First-principles data

crystal & symmetry & case & theory & remark & result \\
\hline
ordered GaSe$_{0.5}$S$_{0.5}$ & - & 2D sheet, +1% biaxial strain in its plane & GGA-PBE & - & mean distance to the nearest neighbour 2.405 Å; height between the outermost atoms 4.884 Å; shortest distance from Se to its first shell of neighbours 2.489 Å; longest distance from Se to its first shell of neighbours 2.502 Å \\
hexagonal Nb$_{2}$BAs & P6$_{3}$/mmc & on the lattice of Nb2CAs & r²SCAN & - & mean distance to the nearest neighbour 2.359 Å; mean distance from the B site to its 6 nearest neighbours 2.272 Å \\
monoclinic Hf$_{2}$VS$_{6}$ & C2/m & +3.6% biaxial strain in the (010) plane, other dimensions held & PBE+D3(BJ) & - & mean distance to the nearest neighbour 2.465 Å; shortest distance from V to its first shell of neighbours 2.411 Å; longest distance from V to its first shell of neighbours 2.430 Å \\
TiTaNbAl9 & Fmm2 & +1.5% shear strain between [001] and [010] & r²SCAN & - & mean distance to the nearest neighbour 2.697 Å; shortest distance from Ta to its first shell of neighbours 2.707 Å; longest distance from Ta to its first shell of neighbours 2.891 Å \\
trigonal ordered SnS$_{0.5}$Se$_{1.5}$ & P-3m1 & on the lattice of W2SSe3 & PBE+D3(BJ) & - & mean distance to the nearest neighbour 2.681 Å; mean distance from the Sn site to its 6 nearest neighbours 2.797 Å \\
monoclinic ordered Hf$_{0.75}$Ti$_{0.25}$S$_{2}$ & P2/m & +1.5% biaxial strain in the (001) plane, other dimensions held & PBE+D3(BJ) & - & mean distance to the nearest neighbour 2.505 Å; shortest distance from Hf to its first shell of neighbours 2.535 Å; longest distance from Hf to its first shell of neighbours 2.544 Å \\
Ni2AgSn & Fm-3m & on the lattice of Ni2MnSn & GGA-PBE & - & mean distance to the nearest neighbour 2.624 Å; mean distance from the Ag site to its 8 nearest neighbours 2.624 Å \\
monoclinic Fe$_{2}$Mn$_{2}$PdNi & Cm & on the lattice of Fe2Pt2PdNi & DFT-LDA & doubtful & mean distance to the nearest neighbour 2.523 Å \\